DFT results

CdGeSb2Br4 [P3m1]
functional: derived from a calculation of effective masses (r2SCAN on HSE06+D3's structure, without spin-orbit coupling)
r2SCAN hole effective mass averaged in the layer plane: 0.25 m0

GaSiSe [R3̄m, #166]
functional: derived from a calculation of effective masses (r2SCAN on HSE06+D3's structure, without spin-orbit coupling)
r2SCAN hole effective mass averaged in the layer plane: 1.04 m0

ScSeBr [Cmcm]
functional: derived from a calculation of effective masses (r2SCAN on HSE06+D3's structure, without spin-orbit coupling)
r2SCAN hole effective mass averaged in the layer plane: 0.38 m0

Cu3Sn4Se2I7 [P3m1]
functional: derived from a calculation of effective masses (r2SCAN on HSE06+D3's structure, without spin-orbit coupling)
r2SCAN hole effective mass averaged in the layer plane: 0.21 m0

ordered BiSI₀.₅Cl₀.₅ [Pmm2, #25]
functional: derived from a calculation of effective masses (r2SCAN on HSE06+D3's structure, without spin-orbit coupling)
r2SCAN hole effective mass averaged in the layer plane: 0.67 m0

calcium hydride iodide (CaHI) [P4/nmm, #129]
functional: derived from a calculation of effective masses (r2SCAN on HSE06+D3's structure, without spin-orbit coupling)
r2SCAN hole effective mass averaged in the layer plane: 1.80 m0